Compound & System & Method & Remark & Result \\
\hline
amorphous InGaZnO_x (In/Ga/Zn molar ratio 1/1/2) & O vacancy holding one H (charge 0; as H on metal; the missing O was bonded to 1 Ga and 3 Zn; nearest metals Zn at 1.8 Å, Ga at 1.8 Å, Zn at 2.9 Å, Zn at 3.4 Å and Zn at 3.4 Å) & HSE06 on r2SCAN geometries & not checked against measurements; a learned potential made the glass; this form is never the stable one in HSE06 & standard deviation of the complete electron paramagnetic resonance line shape from hyperfine coupling to indium, gallium and hydrogen nuclei 39.8 mT; standard deviation of the complete electron paramagnetic resonance line shape from hyperfine coupling to all indium, gallium and hydrogen nuclei but the single largest contributor 6.1 mT; spin participation number divided by the number of atoms in the cell (N ≈ 160) 0.041 \\
amorphous InGaZnO_x (In/Ga/Zn molar ratio 4/2/3) & In atom (with a share of the trapped electrons; neighbours O at 2.18, 2.23, 2.23, 2.24 and 2.41 Å; nearest metal Zn at 2.85 Å; 4.45 Å from the defect) at interstitial H (charge -1; as a hydroxyl; nearest metals Zn at 2.6 Å, In at 2.6 Å, In at 2.7 Å, Ga at 2.8 Å and Ga at 3.1 Å) & HSE06 ΔSCF on r2SCAN geometries & not checked against measurements; a learned potential made the glass; it may ionize in a larger cell; metals trap two of the electrons, and in HSE06 such forms are almost never as stable as charge +1; without the cell's charged background, about 0.2 eV higher per unit of positive charge & In 3d core-level binding energy shift relative to the In average in the defect-free film -0.88 eV \\
OH⁻-mediated Ge–Si bond scission in the SiGe model cluster GeH(GeH3)(SiH3)-SiH3 in water & 3 additional explicit water molecules, 1 M etchant, direct pathway without adduct formation & PBE0-D3(BJ)/SMD//B3LYP-D4 & this method missed its lab check; the change with temperature is unreliable; ωB97M-V's barriers for Ge and SiGe are far above those from measured etch rates & per-bond log10 TST rate (rate in s⁻¹) for 1 M etchant at T = 80 °C -8.1 \\
aqueous cleavage of the Si-Si bond of Si(OSiH3)(SiH3)2-SiH3 (a cluster model of silicon under its native oxide) by F⁻ & associative attack at 1 molar etchant, with 3 more water molecules included explicitly & ωB97M-V/SMD//B3LYP-D4 & this method missed its lab check & contribution of the gas-phase electronic energy to Δ‡G at T = 25 °C -36.1 kJ/mol; continuum solvation contribution to the Gibbs energy of activation at 25 °C 72.8 kJ/mol; vibrational zero-point term in the activation Gibbs energy at T = 25 °C -9.2 kJ/mol; thermal enthalpy term ΔH‡_therm of the Gibbs energy of activation at 25 °C -2.3 kJ/mol; −TΔS contribution to ΔG‡ at 25 °C 62.6 kJ/mol \\
Ru(H2PO4)(H2O)5⁺ (aq) & octahedral, singlet, ligand bound by 1 phosphoryl O, protonated at phosphoryl O ×2; ligand, in any protonation state: phosphate & ωB97M-V/SMD//B3LYP-D4 with no outer waters & - & Wiberg bond order from Ru to the ligand's phosphoryl O 0.32; lowest Wiberg index between ruthenium and an aqua ligand 0.28; WBI_max(Ru–OH₂) 0.30 \\
polar dissociation of an isolated Ru(CO)(PH3) molecule to Ru(CO)⁻ and PH3⁺ by electron impact & - & PBE0-D3(BJ)//ωB97X-D3(BJ) & not checked against measurements; a ground state's spin is unsure & minimum energy thermochemically required for the reaction at 0 K 10.04 eV \\
ligand-exchange pathway from Al(CH3)2Cl + Si2H6 to AlH(CH3)Cl + CH3SiH2SiH3 in the gas phase & - & transition-state theory with Eckart tunneling on CCSD(T)//ωB97X-D3(BJ) & not checked against measurements & log10 rate constant (cm3 molecule-1 s-1, 100 °C, high-P limit) -29.9; log10 rate constant (cm3 molecule-1 s-1, 200 °C, high-P limit) -26.8; log10 rate constant (cm3 molecule-1 s-1, 300 °C, high-P limit) -24.7; log10 rate constant (cm3 molecule-1 s-1, 400 °C, high-P limit) -23.2 \\
dissociation of adsorbed SiClI3 into SiClI2* and I* on Si-terminated CoSi2(111) & - & harmonic transition-state theory on optB88-vdW//rev-vdW-DF2 & the same calculation in rev-vdW-DF2 missed its lab check on barriers & log10 of the forward rate constant in s⁻¹ at 200 °C 9.5; log10 of the forward rate constant in s⁻¹ at 300 °C 10.2; log10 of the forward rate constant in s⁻¹ at 400 °C 10.6; log10 of the site-normalized backward rate constant in s⁻¹ at unit coverages, 300 °C -0.7; log10 of the reaction probability per gas-surface collision at 300 °C -0.6 \\